Computed values

- InAuO (space group Cmme): DFT (PBE) (remark: without LO-TO splitting) highest optical phonon frequency at Γ 519 cm^-1